We ran r²SCAN ΔSCF on r²SCAN+rVV10 geometries on a C atom (in C8H24N4Ta; bonded to 3 H and N; one of 8 alike) of reacted Ta(NMe2)5 (split into C8H24N4Ta (on O) and C2H6N (on Si)) on dried non-crystalline SiO2 with strained, surface-exposed Si and free OH at an areal density of 1.4 nm⁻² (0.69 nm⁻² coverage) (remark: not checked against measurements; one small patch, and a learned potential made the glass; the surface is metastable, as it has a lower form; other products may be lower) and found that its core-level C 1s binding-energy shift (relative to C bonded to 3 H and N in gaseous Ta(NMe2)5) is 0.23 eV, its initial-state part of the C 1s shift (relative to C bonded to 3 H and N in gaseous Ta(NMe2)5) is 0.88 eV and its final-state (screening) part of the C 1s shift (relative to C bonded to 3 H and N in gaseous Ta(NMe2)5) is -0.65 eV.